At the r2SCAN+rVV10 level, a free-standing (-111) film of 5 cation layers cut from monoclinic (P21/c) Hf0.5Zr0.5O2 (Hf and Zr in alternate planes, with 6 H2O taken up on each face per 44 Å² cell) (remark: not checked against measurements) shows a surface stress along the 6.73 Å cell edge (tensile positive) of 1.61 N/m, a surface stress perpendicular to the 6.73 Å cell edge (tensile positive) of 1.07 N/m and a shear surface stress along the 6.73 Å cell edge (absolute value) of 0.25 N/m.